Calculated properties

RPBE on rescaled r2SCAN geometries gives a free-standing 1.83 nm thick (101) film of Al3Ti (I4/mmm) (D022 structure, 21 atomic layers, both faces Al-terminated and cut 0.87 Å above the next Al layer) (remark: not checked against measurements) an E − E_bulk per atom (0 K, μ of excess atoms set to that of metallic Al) of 0.155 eV/atom and a nominal-area surface energy γ (0 K, excess atoms at the chemical potential of bulk Al metal) of 1.42 J/m^2.
binary-encounter-Bethe (BEB) theory on G0W0 levels//ωB97X-D3(BJ) gives gaseous PH2(NiPr2) (name: (diisopropylamino)phosphine) (remark: not checked against measurements) a k_ion (Maxwellian electrons, kBT = 2 eV) of 7e-16 m³/s, a k_ion (Maxwellian electrons, kBT = 3 eV) of 5.3e-15 m³/s, a k_ion (Maxwellian electrons, kBT = 5 eV) of 3.4e-14 m³/s and a k_ion (Maxwellian electrons, kBT = 10 eV) of 1.7e-13 m³/s.
PBEsol on rescaled r2SCAN geometries gives a free-standing 0.76 nm thick (111) film of cobalt monosilicide (CoSi) (P213) (asymmetric 12-layer slab, Co-terminated top cut 0.71 Å above the underlying Si layer, ordered F adlayer of 3 atoms nm⁻² on top) (remark: this method missed its lab check on elements' work functions) a work function Φ averaged over both faces of 5.27 eV.
DD-r2SCAN predicts that Zr on Y's site in cubic Y2O3 (Ia-3) (on the Y site with 6 O neighbours at a mean 2.28 Å, net spin 0 μB at charge +1 and 1 μB at charge 0, in a metastable form at charge +1) (remark: such values missed their lab check) has an E_rel (q = +1, from the q = 0 geometry) of 1.29 eV, an electron–phonon coupling strength (Huang–Rhys factor) in charge state +1, from the geometry of charge state 0 of 29, an effective mode energy in charge state +1, one-dimensional +1/0 configuration coordinate of 41 meV and an effective mode energy in charge state 0, one-dimensional +1/0 configuration coordinate of 39 meV.
DFT (r2SCAN) predicts that a Zn atom (with a share of the trapped electrons; neighbours O at 2.01, 2.04 and 2.08 Å; nearest metal Zn at 2.50 Å; 1.87 Å from the defect) at an O vacancy with one H 3.9 Å away (charge -1; as H on metal; the missing O was bonded to 4 Zn; the metals nearest to the vacant site are Zn at 1.6 Å, Zn at 1.8 Å, Zn at 1.9 Å, Zn at 2.1 Å and Zn at 2.9 Å) in a-GaZnO (Ga:Zn = 1:2) (remark: not checked against measurements; a learned potential made the glass; it may ionize in a larger cell; metals trap two of the electrons, and in HSE06 such forms are almost never as stable as charge +1; without the cell's charged background, about 0.2 eV higher per unit of positive charge; with the core hole its sign may differ) has a Zn 1s binding energy shift in the initial-state approximation, relative to the Zn mean in the pristine film of 0.54 eV and a Zn 1s binding energy shift without final-state effects, relative to the same atom in the absence of the defect of 0.94 eV.
DD-PBE0 on HSE06 geometries predicts that Fe on Mg's site in MgO (Fm-3m) (charge 0, spin 2, about C2h symmetry, nucleus: Mg with 6 O at 2.06 to 2.11 Å, 4.21 Å from the atom with the most spin, mean of 4 alike) (remark: the isotropic part lacks core polarization) has an A_iso(²⁵Mg) of -0.42 MHz and a b(²⁵Mg) = (A∥ − a)/2 of -0.09 MHz.
r2SCAN ΔSCF gives a Zr–N defect pair (Zr(Hf)–N(i)) in monoclinic hafnium oxide (P21/c) (charge -1, on the O site with 3 Hf at 2.04 to 2.14 Å, atom: Zr with 7 O at 2.05 to 2.34 Å and 1 N at 2.22 Å, part of the defect) (remark: such values missed their lab check, which had only other elements) a Zr 3d BE shift referenced to the zirconium-on-hafnium defect with charge 0 of -0.57 eV, an initial-state component of the Zr 3d XPS chemical shift, referenced to zirconium substituting for hafnium in the 0 charge state of -0.39 eV and a core-hole screening contribution to the Zr 3d binding-energy shift with respect to substitutional Zr_Hf with charge 0 of -0.18 eV.
ωB97X-D3(BJ) predicts that the transition state of the gas-phase protolysis Ru(dmpd)2 + N2H4 → Ru(NH2NH)(dmpd) + Hdmpd (singlet path; Hdmpd: 2,4-dimethyl-1,3-pentadiene, dmpd: 2,4-dimethylpentadienyl) has a length of the breaking Ru–C bond of 2.13 Å, a MBO of the breaking Ru–C bond of 1.85, a length of the breaking H–N bond of 1.44 Å, a MBO of the breaking H–N bond of 0.31, a length of the forming Ru–N bond of 2.05 Å and a Mayer bond order of the forming Ru-N bond of 0.70.